[PBEsol] cubic BaF2: lowest Γ-point phonon frequency excluding acoustic modes (imaginary reported as negative) = 182.1 cm⁻¹, lattice thermal conductivity at 300 K, averaged over x, y and z = 6.872 W/mK, average lattice thermal conductivity of the isotopically pure crystal at 300 K = 6.888 W/mK; vs observed: thermal conductivity = 11 W/(m K) (single crystal, 300 K)
[HSE06+D3(BJ)] chalcostibite CuSbS2 in Pnma: lowest Γ-point phonon frequency excluding acoustic modes (imaginary reported as negative) = 29.05 cm⁻¹
[PBEsol] Mo2RhCu in Pmmm: lowest Γ-point phonon frequency excluding acoustic modes (imaginary reported as negative) = 120.0 cm⁻¹, λe-ph = 0.550, electron mean free path at 300 K = 6.855 nm
[r²SCAN] Ge2BiGaTe5 in Cm: lowest Γ-point phonon frequency excluding acoustic modes (imaginary reported as negative) = -98.27 cm⁻¹
[r²SCAN] InGa2B2As5 in R3m, at a pressure of 1.5 GPa: lowest Γ-point phonon frequency excluding acoustic modes (imaginary reported as negative) = 37.17 cm⁻¹
[r²SCAN] Ba6ZrSe5S3 in Fmm2: lowest Γ-point phonon frequency excluding acoustic modes (imaginary reported as negative) = 39.58 cm⁻¹, mean clamped-ion dielectric constant = 4.666, n_avg (long-wavelength limit, mean over directions) = 2.160
[HSE06] Ca4N2ClI in R-3m, -2.4% (11-20) biaxial strain: lowest Γ-point phonon frequency excluding acoustic modes (imaginary reported as negative) = 68.39 cm⁻¹
[PBEsol] Fe3PtPd2 in Cmmm: lowest Γ-point phonon frequency excluding acoustic modes (imaginary reported as negative) = 105.3 cm⁻¹
[PET-OMat-S (machine-learned potential)] LaPd4Zn in Cmmm, -3% (100) biaxial strain: lowest Γ-point phonon frequency excluding acoustic modes (imaginary reported as negative) = 56.30 cm⁻¹
[PBEsol] Mg3Sr3As4P2 in P-62m (remark: doubtful: the cells may differ in a second way, such as a distortion that only some of them made, so their differences needn't come from the stated change): lowest Γ-point phonon frequency excluding acoustic modes (imaginary reported as negative) = 40.94 cm⁻¹
[PBEsol] RhZn2Al in I-4m2: lowest Γ-point phonon frequency excluding acoustic modes (imaginary reported as negative) = 119.4 cm⁻¹
[r²SCAN] NbNi3 in Pmmn, -0.8% (010) biaxial strain: lowest Γ-point phonon frequency excluding acoustic modes (imaginary reported as negative) = 146.6 cm⁻¹